{"compound": "MgTiSb2O8", "space_group": "Cmm2", "system": "temperature: 300, grain: 20", "method": "Boltzmann equation in PET-MAD, on a structure that the potential relaxed and DFT didn't", "mean LTC in 20 nm grains at 300 K from Boltzmann transport calculations using a machine-learned force field [W m⁻¹ K⁻¹]": 5.94}
{"compound": "MgTi(PO4)2", "space_group": "C2/m", "system": "temperature: 300, grain: 20", "method": "Boltzmann equation in PET-MAD, on a structure that the potential relaxed and DFT didn't", "mean LTC in 20 nm grains at 300 K from Boltzmann transport calculations using a machine-learned force field [W m⁻¹ K⁻¹]": 2.53}
{"compound": "Ca3Mg2P2S2", "space_group": "R-3m", "system": "temperature: 300, grain: 20", "method": "Boltzmann equation in PET-MAD, on a structure that the potential relaxed and DFT didn't", "mean LTC in 20 nm grains at 300 K from Boltzmann transport calculations using a machine-learned force field [W m⁻¹ K⁻¹]": 3.61}
{"compound": "Ca2Mg2AlON3", "space_group": "P3m1", "system": "temperature: 300, grain: 20", "method": "Boltzmann equation in PET-MAD, on a structure that the potential relaxed and DFT didn't", "mean LTC in 20 nm grains at 300 K from Boltzmann transport calculations using a machine-learned force field [W m⁻¹ K⁻¹]": 4.94}
{"compound": "YScB2O6", "space_group": "R-3", "system": "temperature: 300, grain: 20", "method": "Boltzmann equation in PET-MAD, on a structure that the potential relaxed and DFT didn't", "mean LTC in 20 nm grains at 300 K from Boltzmann transport calculations using a machine-learned force field [W m⁻¹ K⁻¹]": 3.82}
{"compound": "HfSnO4", "space_group": "Cmmm", "system": "temperature: 300, grain: 20", "method": "Boltzmann equation in PET-MAD, on a structure that the potential relaxed and DFT didn't", "mean LTC in 20 nm grains at 300 K from Boltzmann transport calculations using a machine-learned force field [W m⁻¹ K⁻¹]": 9.61}
{"compound": "GaAl4N5", "space_group": "R3m", "system": "temperature: 300, grain: 20", "method": "Boltzmann equation in PET-MAD, on a structure that the potential relaxed and DFT didn't", "mean LTC in 20 nm grains at 300 K from Boltzmann transport calculations using a machine-learned force field [W m⁻¹ K⁻¹]": 21.65}
{"compound": "BeSiO3", "space_group": "Ibam", "system": "temperature: 300, grain: 20", "method": "Boltzmann equation in PET-MAD, on a structure that the potential relaxed and DFT didn't", "mean LTC in 20 nm grains at 300 K from Boltzmann transport calculations using a machine-learned force field [W m⁻¹ K⁻¹]": 8.38}
{"compound": "FeAlO4H2", "space_group": "Pm", "system": "temperature: 300, grain: 20", "method": "Boltzmann equation in PET-OMat, on a structure that the potential relaxed and DFT didn't", "mean LTC in 20 nm grains at 300 K from Boltzmann transport calculations using a machine-learned force field [W m⁻¹ K⁻¹]": 6.06}
{"compound": "Zn2AlO2N", "space_group": "Cmc2_1", "system": "temperature: 300, grain: 20", "method": "Boltzmann equation in PET-MAD, on a structure that the potential relaxed and DFT didn't", "mean LTC in 20 nm grains at 300 K from Boltzmann transport calculations using a machine-learned force field [W m⁻¹ K⁻¹]": 4.78}
{"compound": "GaN", "space_group": "P63mc", "system": "temperature: 300, grain: 20", "method": "Boltzmann equation in PET-MAD, on a structure that the potential relaxed and DFT didn't", "mean LTC in 20 nm grains at 300 K from Boltzmann transport calculations using a machine-learned force field [W m⁻¹ K⁻¹]": 21.05}
{"compound": "hafnia", "space_group": "P2_1/c", "system": "temperature: 300, grain: 20", "method": "Boltzmann equation in PET-MAD, on a structure that the potential relaxed and DFT didn't", "mean LTC in 20 nm grains at 300 K from Boltzmann transport calculations using a machine-learned force field [W m⁻¹ K⁻¹]": 5.41}